DFT results

[r2SCAN] bixbyite indium oxide, C_O-V_O, defect charge 0, C1 point symmetry (remark: the defect has a further local mode, which wasn't calculated): average distance between the defect C atom and 3 neighboring In atoms = 2.127 angstrom, total spin magnetic moment = 0 Bohr magnetons